Calculated properties

Calculations on those unreacted C-H bonds that were held in place (27 per cell) around the step O-H* + HfCl4 → O-HfCl3* + HCl on (101) face of α-cristobalite SiO2 bearing 2.4 –OSi(CH3)3 and 2.4 –OH groups per square nanometer (cell area 1.6 nm²) with finite-field PBEsol (remark: not checked against measurements; one of several forms of this termination; the product may have lower forms; each bond is taken as a local mode) yield a total IR absorption intensity of these bonds' stretches in the step's product state (E-field along the surface normal) of 18 km/mol.
With finite-field PBEsol, we obtain for those unreacted N-H bonds that were held in place (13 per cell) around the step N-H* + SiMe3(NMe2) → N-SiMe3* + HNMe2 on NH2/H-terminated GaN(10-10) (one NH2 on each surface Ga, one H on each surface N) (cell area 1.0 nm²) (remark: not checked against measurements; another conformer than in r2SCAN+rVV10; the product may have lower forms; each bond is taken as a local mode) a total IR absorption intensity of these bonds' stretches in the step's product state (E-field along the surface normal) of 70 km/mol.